Co3Ni5 (Cmmm) by PET-OMat-S (machine-learned potential) → Hill shear modulus 95.83 GPa, Hill Young's modulus E_H 246.2 GPa, ν_VRH 0.284, speed of sound (longitudinal, polycrystalline) 5.932 km s⁻¹, S-wave velocity of the polycrystalline material 3.256 km s⁻¹, θ_D from the mean sound velocity 488.9 K
Ti-Zn-Ga compound Ti6ZnGa (Pm-3, #200), Ge replacing Ga (GeGa), 1 in 4 by hybrid DFT (HSE06) → near-Fermi-level density of states (DOS, window half-width ≈ 0.4 eV) 0.743 states/eV per atom
hafnium rhodium arsenide HfRhAs (Pnma, #62), Ga replacing As (GaAs), 1 in 8 by hybrid DFT (HSE06) → energy of substitution 1.05 eV
GdCoBC (Cc) by DFT (r2SCAN) (remark: doubtful) → total magnetic moment per atom 1.58 μB per atom
Ba2PtPd3Ga4 (C222), Zn substituting for Pd (5-fold site), 1 in 9 by DFT-PBEsol → near-Fermi-level density of states (DOS, window half-width ≈ 0.4 eV) 0.531 states/eV per atom
Zn8S3Te5 (Pm) by DFT (r2SCAN) → unit-cell edge length a 9.845 angstrom, lattice parameter b 4.135 angstrom, cell length c 9.854 angstrom
W2N3 (P63/mmc), O substituting for N (3-fold site), 1 in 24 by vdW-DF-C09 → near-Fermi-level density of states (DOS, window half-width ≈ 0.4 eV) 0.378 states/eV per atom
Pd2CuSn (P4/mmm) by r2SCAN+SOC → near-Fermi-level density of states (DOS, window half-width ≈ 0.4 eV) 0.398 states/eV per atom